| crystal | space group | system | functional | remark | integrated spin density summed over all As sites [electrons] | integrated spin density summed over all Ga sites [electrons] | integrated spin density summed over all H sites [electrons] | integrated spin density summed over all Mg sites [electrons] |
|---|---|---|---|---|---|---|---|---|
| zinc-blende GaAs | F-43m | Mg on Ga's site next to interstitial H, charge -1, spin 1/2, about Cs symmetry | DD-PBE0 on HSE06 geometries | this charge is never the stable one; not fully relaxed | 0.38 | 0.39 | 0.21 | 0.03 |